HSE12s run on Sc4RhInGa2 (space group R-3m, #166), (10-10) face, 6.8 Å thick layer finished: density of states within about 0.2 eV of the Fermi energy = 0.514 states/eV per atom
HSE06 run on Sn3Ge4Si5 (space group P1, #1), neutral Ge-site vacancy (site 4 of 4), 24-atom simulation cell finished: density of states within about 0.4 eV of the Fermi energy = 0.153 states/eV per atom
PBEsol run on Sc3InAl2N6 (space group P2/m), neutral Al vacancy, 24-atom cell (remark: doubtful: this method may have relaxed the cell to another structure than the given one) finished: net spin magnetisation per cell = 0.120 Bohr magnetons, largest local magnetic moment (spin contribution) = 0.044 Bohr magnetons
Stillinger-Weber (force field) run on Cd8SeSTe6 (space group Pm) finished: Hill shear modulus = 22.54 GPa, polycrystalline Young's modulus (Hill) = 58.10 GPa, Γ-point frequency of the computational cell's topmost phonon branch = 329.6 1/cm, mixing energy relative to Cd4STe3 and Cd4SeTe3 in the R3m structure = -0.379 meV atom⁻¹, ν (Hill average) = 0.289, speed of sound (longitudinal, polycrystalline) = 3.627 km s⁻¹
r²SCAN run on Hf2Rh2In (space group P4/mbm, #127), (101) face, 10.3 Å thick layer finished: mean nearest-neighbor separation = 2.646 Å, film thickness (nucleus to nucleus) = 9.425 Å, minimum atomic pair distance r_min = 2.487 Å
HISS run on K3BP2 (space group C2/c, #15), (110) face, 12.3 Å thick layer finished: VBM depth below vacuum = 3.3 eV
PET-OMat-S (machine-learned potential) run on Rh2Au3Zn4 (space group P-3m1, #164) finished: Hill shear modulus = 41.18 GPa, polycrystalline Young's modulus (Hill) = 112.3 GPa, C11 = 222.3 GPa, C12 = 116.5 GPa, C13 = 95.35 GPa, C33 = 185.6 GPa
PBEsol+D3 run on MgLaCuP2 (space group P3m1, #156), In incorporated on the Mg sublattice, site fraction 1/6 (remark: doubtful: it includes the strain energy of another functional's geometry) finished: substitution energy = 1.5 eV
MACE-MPA-0 (machine-learned potential) run on Mn2SbVO6 (space group P21/c) (remark: not the ground state) finished: volume per atom = 11 Å3/atom
r2SCAN+SOC run on Ge6Si5C3 (space group Cm), neutral C vacancy (next to 1 Ge and 3 Si), 28-atom cell finished: density of states within about 0.4 eV of the Fermi energy = 0.132 states/eV per atom
PBEsol run on Mn (space group P6_3/mmc, #194), (10-10) face, 8.5 Å thick layer (remark: doubtful) finished: magnetic moment = 0.1 μB per atom
r²SCAN run on CdZnSSe (space group R3m, #160), neutral S-site vacancy (site 3 of 4), 48-atom supercell, referenced to the pure elements finished: formation energy E_f = 2.8 eV
r²SCAN run on RuPt2CuAl8 (space group P422, #89), Ga incorporated on the Pt sublattice (next to 8 Al and 2 Cu), site fraction 1/8 (remark: doubtful: the cells may differ in a second way, such as a distortion that only some of them made, so their differences needn't come from the stated change) finished: density of states within about 0.4 eV of the Fermi energy = 0.400 states/eV per atom
PBEsol run on Ta3Ni (space group Pm-3n, #223), Co incorporated on the Ni sublattice, site fraction 1/8 finished: substitution energy = -0.1 eV
PBEsol run on Rh4NiZn, (100) film, roughly 13 angstroms thick, using the ordered phase's crystallographic axes, outermost nickel atoms replaced by iron finished: mean nearest-neighbor separation = 2.591 Å, distance between the outermost atomic planes = 11.19 Å, distance from a substituted site to the nearest host atom in the film = 2.588 Å
r²SCAN run on V3FeGaSe8 (space group R3m, #160) finished: unit cell dimension a = 7.221 Å, unit cell dimension c = 17.74 Å
r²SCAN run on Y2GaTe (space group Cmcm, #63), (001) face, 10.3 Å thick layer finished: work function Φ = 3.0 eV
r²SCAN run on YSc4Ir5 (space group P4/mmm, #123) finished: unit cell dimension a = 3.173 Å, unit cell dimension c = 17.06 Å, density = 11.89 g/cc, mean nearest-neighbor separation = 2.789 Å, minimum atomic pair distance r_min = 2.755 Å
r²SCAN run on Mg3Sc4Cu (space group P4/mmm, #123), Li incorporated on the Mg sublattice (13-fold site), site fraction 1/12 finished: density of states within about 0.4 eV of the Fermi energy = 0.917 states/eV per atom
r²SCAN run on Ba2PoMnO6 (space group Fm-3m, #225), (110) face, 5.8 Å thick layer (remark: not the ground state) finished: electron affinity χ = 3.1 eV
BLYP run on Au2SnBi (space group P-6m2, #187), (11-20) face, 6.7 Å thick layer finished: density of states within about 0.2 eV of the Fermi energy = 0.477 states/eV per atom
SCAN+rVV10 run on Cs2WOBrCl4 (space group I4mm, #107) (remark: doubtful: the average over energy may be far from the value at the Fermi level itself, and can even change the other way) finished: density of states within about 0.4 eV of the Fermi energy = 0.298 states/eV per atom
rev-vdW-DF2 run on Pd5Ag4Zn (space group P4/mmm, #123), (110) face, 8.0 Å thick layer (remark: doubtful: it includes the strain energy of another functional's geometry) finished: specific surface energy = 1.5 J/m^2
SevenNet-0 (machine-learned potential) run on MgZrCo4 (space group F-43m), In substituting for Mg, 1 in 4 finished: substitution energy = 0.0 eV